{"compound": "BiZr3F15", "space_group": "#2", "method": "DFT (r2SCAN)", "2p-projected electron count per F site in the occupied bands": 5.6, "occupied F 2p band center relative to the valence band maximum [eV]": -2.40}
{"compound": "MnRhPtCu", "space_group": "#47", "method": "DFT (r2SCAN)", "3d-projected electron count per Mn site in the occupied bands": 5.5, "occupied Mn 3d band center relative to the Fermi level [eV]": -2.89, "4d-projected electron count per Rh site in the occupied bands": 8.5, "occupied Rh 4d band center relative to the Fermi level [eV]": -2.27, "5d-projected electron count per Pt site in the occupied bands": 9.1, "occupied Pt 5d band center relative to the Fermi level [eV]": -3.35}
{"compound": "Pd6Cu5As", "space_group": "#71", "method": "DFT (r2SCAN)", "4p-projected electron count per As site in the occupied bands": 3.4, "occupied As 4p band center relative to the Fermi level [eV]": -5.31}
{"compound": "C6H10Br2HgN2S4", "space_group": "#2", "method": "r2SCAN+rVV10", "2p-projected electron count per N site in the occupied bands": 3.6, "occupied N 2p band center relative to the valence band maximum [eV]": -5.92, "1s-projected electron count per H site in the occupied bands": 0.6, "occupied H 1s band center relative to the valence band maximum [eV]": -5.85, "5d-projected electron count per Hg site in the occupied bands": 10, "occupied Hg 5d band center relative to the valence band maximum [eV]": -5.59}
{"compound": "Tb2O2Te", "space_group": "I4/mmm", "method": "DFT (r2SCAN)", "5d-projected electron count per Tb site in the occupied bands": 1.4, "occupied Tb 5d band center relative to the valence band maximum [eV]": -4.08, "2p-projected electron count per O site in the occupied bands": 4.9, "occupied O 2p band center relative to the valence band maximum [eV]": -4.05, "5s-projected electron count per Te site in the occupied bands": 1.7, "occupied Te 5s band center relative to the valence band maximum [eV]": -10.53}
{"compound": "BaPt2Si2", "space_group": "#12", "method": "DFT (r2SCAN)", "5p-projected electron count per Ba site in the occupied bands": 6.0, "occupied Ba 5p band center relative to the Fermi level [eV]": -13.87, "5d-projected electron count per Pt site in the occupied bands": 9.0, "occupied Pt 5d band center relative to the Fermi level [eV]": -4.27, "3p-projected electron count per Si site in the occupied bands": 3.1, "occupied Si 3p band center relative to the Fermi level [eV]": -3.65}
{"compound": "CaYO2(O2)", "space_group": "Cm", "method": "DFT (r2SCAN)", "4d-projected electron count per Y site in the occupied bands": 1.2, "occupied Y 4d band center relative to the valence band maximum [eV]": -1.98, "2p-projected electron count per O site in the occupied bands": 4.6, "occupied O 2p band center relative to the valence band maximum [eV]": -2.42}
{"compound": "GaRh2O6", "space_group": "#136", "method": "DFT (r2SCAN)", "4s-projected electron count per Ga site in the occupied bands": 0.5, "occupied Ga 4s band center relative to the Fermi level [eV]": -6.63, "4p-projected electron count per Ga site in the occupied bands": 0.7, "occupied Ga 4p band center relative to the Fermi level [eV]": -4.98, "4d-projected electron count per Rh site in the occupied bands": 6.8, "occupied Rh 4d band center relative to the Fermi level [eV]": -3.56}